Calculated properties

β-Si3N4(0001) surface with 6.0 NH2 groups and 6.0 NH groups per nm², etch step (*N)2(*NH)SiBr + H2O(g) → (*N)2(*NH)Si(OH) + HBr(g) (H2O replacing Br), 1.50 nm² cell | HSE06-D3(BJ)//r2SCAN+rVV10 | computed pre-reaction bandgap of the thin slab with surface states: 4.42 eV | HOMO level of the slab before the etch step (E_vac = 0): -5.16 eV | slab conduction band minimum (CBM) including surface states, relative to vacuum, before reaction: -0.74 eV | computed thin-slab E_gap incl. surface states after reaction and desorption of any volatile product: 4.16 eV | vacuum-referenced energy of the slab's highest occupied state after reaction and desorption of any volatile product: -4.83 eV | slab LUMO energy vs. vacuum after reaction, with any gas-phase product removed: -0.67 eV
Cu2Al3 (space group P-3m1), free-standing 0.43 nm diameter [0001] nanowire, 5 atoms per repeat, as Al3Cu2 | PBEsol on rescaled r2SCAN geometries (remark: this method missed its lab check on elements' work functions) | electron work function: 4.03 eV
the gas-phase protolysis RhCl3 + (CH3)3CNH2 → Rh((CH3)3CNH)Cl2 + HCl | ωB97X-D3(BJ) (remark: a ground state's spin is unsure) | ΔS‡ (298 K, 1 bar, singlet path, vs. separated reactants): -185.1 J/(mol K) | ΔZPE‡ (singlet, relative to separated reactants): -4.4 kJ mol⁻¹
MoO2Br2(ads) → MoO2Br(ads) + Br(ads) on Mo(110) at a CO precoverage of 10.7 nm⁻², 1.12 nm² cell | RPBE//rev-vdW-DF2 (remark: it may split as it lands; the saddle has no imaginary mode on a rigid slab; the reactant is unbound in this method, so this means little) | activation energy from the adsorbed reactant: 0.72 eV
amorphous In-Zn-O with In:Zn = 1:2, O atom (neighbours Zn at 1.95 Å (which has 4 O), Zn at 2.04 Å (4 O), In at 2.13 Å (5 O), In at 2.39 Å (3 O); 3.52 Å from the defect) at an O vacancy holding one H (charge -1; as H on metal; the missing O was bonded to 2 In and 2 Zn; nearest metals Zn at 1.9 Å, In at 2.1 Å, Zn at 2.4 Å, In at 2.5 Å and Zn at 2.9 Å) | HSE06 ΔSCF on r2SCAN geometries (remark: not checked against measurements; a learned potential made the glass; it may ionize in a larger cell; metals trap two of the electrons, and in HSE06 such forms are almost never as stable as charge +1; includes a lasting rearrangement of the glass; without the cell's charged background, about 0.2 eV higher per unit of positive charge) | oxygen 1s core-level binding energy minus its mean value in the film without defects: -0.25 eV
beta-Ga2O3, C–vacancy complex (C_{O}–V_{O}), charge -1, spin 1/2, on the O site with 3 Ga at a mean 1.91 Å and the O site with 4 Ga at a mean 2.01 Å, about Cs symmetry, nucleus: O with 3 Ga at 1.89 to 1.93 Å, 7.4 Å from the atom with the most spin | HSE06 hybrid DFT (remark: this charge is never the stable one) | principal component of A(¹⁷O) with the smallest absolute value: -2.89 MHz | ¹⁷O HFC principal value Aii (second largest in magnitude): -2.92 MHz | ¹⁷O principal hyperfine coupling constant (largest in magnitude): -4.74 MHz | core-polarization contribution to the ¹⁷O isotropic hyperfine coupling constant: 0.47 MHz
Zr on B's site in free-standing monolayer h-BN | HSE06 hybrid DFT (remark: depends on the cell's size; a lower bound, as the guest's own compounds aren't counted; not checked against measurements) | B-rich formation energy for charge state q = 0, with zirconium supplied from its hcp metal: 4.16 eV | N-rich formation energy for charge state q = 0, with zirconium supplied from its hcp metal: 1.49 eV
an O vacancy in amorphous In-Sn-Zn oxide (In:Sn:Zn = 1:1:1), mean over 3 sites with 2 In + 1 Sn + 1 Zn around the O site, Fermi level at the conduction band minimum, against ½O2 | HSE06 hybrid DFT (remark: a learned potential made the glass; not checked against measurements) | formation energy at charge +2: 2.94 eV
amorphous In-Ga-O with In:Ga = 2:1, O atom (neighbours Ga at 1.91 Å (which has 4 O), In at 2.12 Å (5 O), In at 2.21 Å (5 O), In at 2.31 Å (6 O); 2.32 Å from the defect) at an O vacancy (charge 0; the missing O was bonded to 4 In; nearest metals In at 1.7 Å, In at 1.9 Å, In at 2.3 Å, In at 2.4 Å and Ga at 3.5 Å) | r2SCAN meta-GGA (remark: such values missed their lab check; a learned potential made the glass; it may ionize in a larger cell) | ¹⁷O NMR quadrupolar coupling parameter C_Q: 2.53 MHz | η (EFG): 0.26
clean (001)-oriented monoclinic HfO2 surface, F atom (bonded to W, and to 2 Hf of the surface; one of 2 alike) of intact adsorbed WF6, coverage 0.95 per nm² | HSE06 ΔSCF on r2SCAN+rVV10 geometries (remark: not checked against measurements; the surface is metastable, as it has a lower form; at best metastable, as a reacted form is lower; a bond of the surface opens) | F 1s binding energy minus that of F bonded to W in gaseous WF6: -1.48 eV
amorphous Ga-Zn-O with Ga:Zn = 1:1, O atom (bonded to 2 Ga and 1 Zn; to 2 Ga and 2 Zn without the defect; 3.25 Å from the defect) at an O vacancy (charge 0; the missing O was bonded to 4 Zn; nearest metals Zn at 1.8 Å, Zn at 1.8 Å, Zn at 1.9 Å, Zn at 3.0 Å and Ga at 3.3 Å) | HSE06 on r2SCAN geometries (remark: such values missed their lab check; a learned potential made the glass) | ¹⁷O NMR quadrupolar coupling parameter C_Q: 3.40 MHz
GaN, B–Ca complex (B_{Ga}–Ca_{Ga}), charge 0, Cs symmetry | RPBE at r2SCAN's lattice | minimum B-N bond distance at the defect site: 1.453 Å
low quartz (SiO2), F–S complex (F_{O}–S_{O}), charge 0, spin 1/2, about C1 symmetry, nucleus: O with 2 Si at 1.61 Å, 5.04 Å from the atom with the most spin | PBEsol on HSE06 geometries (remark: this charge is never the stable one) | ¹⁷O isotropic hyperfine coupling constant: -4.29 MHz | ¹⁷O dipolar hyperfine coupling T (A∥ = a_iso + 2T): -0.54 MHz | ¹⁷O quadrupolar coupling constant CQ: -5.30 MHz | spin density integrated over the atom's Voronoi cell: 0.007 electrons
gas-phase ligand exchange between GeCl4 and GeH4 to form GeHCl3 and GeH3Cl | ωB97M-V//ωB97X-D3(BJ) (remark: not checked against measurements) | ΔHr(T = 298 K): -6.6 kJ mol⁻¹ | ΔrG(100 °C, 1 bar): -17.2 kJ mol⁻¹ | ΔrG(200 °C, 1 bar): -20.1 kJ mol⁻¹ | ΔrG(300 °C, 1 bar): -23.0 kJ mol⁻¹ | ΔrG(400 °C, 1 bar): -25.9 kJ mol⁻¹
reaction Rh(MeCp)(chd)* → Rh(chd)* + (MeCp)* on Rh(211) precovered with 7.9 NH per nm², 1.78 nm² cell, chd: 1,3-cyclohexadiene | harmonic transition-state theory on r2SCAN+rVV10//rev-vdW-DF2 (remark: the same calculation in rev-vdW-DF2 missed its lab check on clean surfaces' barriers; getting through the layer probably has a higher barrier; the slab's lower magnetic state isn't used; may be too fast, as any rise to the separated fragments isn't counted) | log10 of the forward rate constant in s⁻¹ at 200 °C: 6.3 | log10 of the forward rate constant in s⁻¹ at 300 °C: 7.1 | log10 of the forward rate constant in s⁻¹ at 400 °C: 7.7 | log10 of the probability of reaction per impinging gas molecule at 300 °C, provided the layer does not block it: -0.3
In-Ga-Zn oxide (amorphous, 5:1:6 metal atomic ratio), 10 non-hydroxyl O atoms (those within 4 Å of the defect) at interstitial H (charge -1; as a hydroxyl; nearest metals Zn at 2.5 Å, Zn at 2.6 Å, Ga at 2.7 Å, In at 2.7 Å and In at 2.8 Å) | r2SCAN meta-GGA (remark: not checked against measurements; a learned potential made the glass; it may ionize in a larger cell; metals trap two of the electrons, and in HSE06 such forms are almost never as stable as charge +1; includes a lasting rearrangement of the glass; without the cell's charged background, about 0.2 eV higher per unit of positive charge) | average initial-state O 1s BE shift vs. the same atoms in the defect-free cell: -0.02 eV
In-Ga-Zn oxide (amorphous, 3:2:1 metal atomic ratio), Zn atom (bonded to 4 O at 1.93 to 2.05 Å), defect-free, quenched sample 7 | LAK on r2SCAN geometries (remark: such values missed their lab check; a learned potential made the glass) | electric quadrupole interaction constant C_Q(⁶⁷Zn): 31.4 MHz
(Y,Ta)-codoped HfO2 in the non-polar Pbcn phase, with Y on 6.25% and Ta on 6.25% of cation sites, clamped to the polar phase's (001) plane at -2% biaxial strain, in its own lowest orientation, one quasi-random Hf28Y2Ta2O64 cell | r2SCAN meta-GGA (remark: not checked against measurements) | film energy relative to the polar orthorhombic phase (Pca2_1) film: -18.0 meV per formula unit
gaseous MoF(NH2), name: amidofluoromolybdenum | binary-encounter-Bethe (BEB) theory on G0W0 levels//ωB97X-D3(BJ) (remark: not checked against measurements) | total cross section for ionization by electron impact at 10 eV: 0.399 Å² | total cross section for ionization by electron impact at 12 eV: 1.12 Å² | total cross section for ionization by electron impact at 15 eV: 2.32 Å² | total cross section for ionization by electron impact at 20 eV: 4.42 Å² | total cross section for ionization by electron impact at 30 eV: 7.12 Å² | total cross section for ionization by electron impact at 50 eV: 9.32 Å²
polar orthorhombic (Pca21) ZrO2 with Ga on 6.25% of the cation sites and compensating vacancies on 1.56% of the O sites, (111) film at +1% biaxial strain, one quasi-random Zr30Ga2O63 cell, lowest unconstrained path found for polarization reversal in 32 formula units | r2SCAN+rVV10 | average volume per cation in the transition-state structure: 34.18 Å³ | computed energy gap (at the transition state): 3.92 eV
S/NiSi(010) (coverage 14.2 atoms nm⁻², clean starting surface, Pnma cell with b shortest), 1.13 nm² cell | r2SCAN+rVV10 (remark: a rebuilt layer, which a real surface needn't reach; the starting surface has a lower form) | average Bader atomic charge before the modification, for lifted surface Si bonded to 4 of the added S: 0.29 e | mean q_Bader(Si) after modification, lifted surface Si bonded to 4 added S atoms: 2.73 e
Ta2N (space group P-31m), Os migration by the vacancy mechanism, on Ta's site, paired with a vacancy of Ta | RPBE on r2SCAN geometries (remark: not checked against measurements; activation energies built on it missed their lab check) | migration barrier within the (001) plane: 3.25 eV | upper bound on the migration barrier for three-dimensional diffusion: 3.44 eV | highest saddle-point energy for solute jumps, relative to the most stable solute–vacancy pair: 3.09 eV
the reaction PtO(acac)* → PtO* + acac* on Pt(111), acac: acetylacetonate | harmonic transition-state theory on optB88-vdW//rev-vdW-DF2 (remark: the same calculation in rev-vdW-DF2 missed its lab check on barriers) | log10 of the forward rate constant in s⁻¹ at 200 °C: 0.9 | log10 of the forward rate constant in s⁻¹ at 300 °C: 3.2 | log10 of the forward rate constant in s⁻¹ at 400 °C: 4.8 | log10 of the reverse rate constant in s⁻¹ at 300 °C, per site at unit coverages: 7.8
reaction Si(CH3)2(N(CH3)2)* → Si(CH3)(N(CH3)2)* + CH3* on W(110) | RPBE//rev-vdW-DF2 | activation energy from the adsorbed reactant: 0.61 eV